Within GGA-PBEsol, CSiO4 in #216 is found to have a conduction-band effective mass of 0.64 m_e.

RbMg4YAs4 (rubidium magnesium yttrium arsenide) in #10 was studied in MACE-MPA-0 (machine-learned potential), where its Voigt–Reuss–Hill shear modulus equals 30.45 GPa and its VRH Young's modulus equals 75.63 GPa.

Within GGA-PBE, Ho3Co3Hg in Cmcm is found to have a lattice parameter a of 4.242 Å, a lattice parameter b of 9.877 Å and a c-axis lattice parameter of 13.03 Å.

KRbAu2 intermetallic in #225 was studied in PET-OMAD-S (machine-learned potential), where its bulk modulus K equals 18 GPa.

Within GGA-PBE, wurtzite GaN ((0001) biaxial strain, ε = +1%) is found to have a m_h* (harmonic average over directions) of 0.369 m_e, a strain energy E_s of 2.764 meV per atom and an avg. in-plane stress (+ = tension) of 3.834 GPa. Experiment gives unstrained GaN (wurtzite, P63mc) a hole mass of 0.8 m_e (approximate).

YSc2F9 (yttrium scandium fluoride) in #65 was studied in GGA-PBEsol, where its formation enthalpy equals -4.0 eV/atom.

InSr2NbO6 (indium strontium niobium oxide) in #123 was studied in SevenNet-0 (machine-learned potential), where its formation enthalpy equals -2.5 eV/atom.

Ti3MoSi3Ge in #25 ((001) biaxial strain, ε = -2.4%) was studied in GGA-PBEsol, where its lattice parameter a equals 3.415 Å, its lattice parameter b equals 4.316 Å, its c-axis lattice parameter equals 7.725 Å, its crystallographic density D_x equals 5.782 g cm⁻³, its average nearest-neighbour interatomic distance equals 2.565 Å and its minimum first-shell distance around Ge equals 2.611 Å.

Within PBE+D3(BJ), MoAsI in #62 is found to have a lattice parameter a of 6.321 Å, a lattice parameter b of 3.414 Å, a c-axis lattice parameter of 12.32 Å, a crystallographic density D_x of 7.437 g cm⁻³, an average nearest-neighbour interatomic distance of 2.620 Å and a minimum first-shell distance around As of 2.580 Å.

rhombohedral BiFeO3 in #161 (+1% biaxial strain in (0001), no Poisson relaxation) was studied in GGA-PBE, where its average nearest-neighbour interatomic distance equals 2.028 Å, its minimum first-shell distance around Fe equals 1.961 Å and its longest Fe–neighbour distance in the first coordination sphere equals 2.191 Å.

Within PET-OMat-S (machine-learned potential), HfTiCN in #160 is found to have a formation enthalpy of -1.4 eV/atom.

MgCu2-type SrAl2 was studied in GGA-PBE, where its volume equals 24 Å3/atom.

LuNbO4 in P-4m2 was studied in SCAN, where its m_h* (harmonic average over directions) equals 1.503 m_e.

Within r2SCAN meta-GGA, Al3PAs2 in Cmc21 is found to have a formation enthalpy of -0.7 eV/atom.

Within GGA-PBEsol, AgInFe2Te4 (silver indium iron telluride) in #121 is found to have a lattice parameter a of 6.140 Å, a c-axis lattice parameter of 12.21 Å, a crystallographic density D_x of 6.092 g cm⁻³, an average nearest-neighbour interatomic distance of 2.600 Å, a minimum first-shell distance around Fe of 2.539 Å and a longest Fe–neighbour distance in the first coordination sphere of 2.539 Å.

MoSn2 intermetallic in #180 ((0001) biaxial strain, ε = -1.6%) was studied in GGA-PBEsol, where its volume equals 19 Å3/atom.